a 5-atom Cu cluster on bare MgO(100), unreacted with the surface by PBEsol (remark: the same calculation in r2SCAN+rVV10 missed its lab check; the flat form isn't level) -> energy of the heaped or upright form less the flat-lying form -0.65 eV